Simulation summary

Compound, Symmetry, System, Method, Volume [Å³ per atom]
ordered Sn0.2Si0.8C, No. 156, +4.5% strain applied along the [11-20] axis, DFT (PBEsol), 11.7
perovskite cesium cadmium fluoride, -, -, DFT (PBEsol), 17.7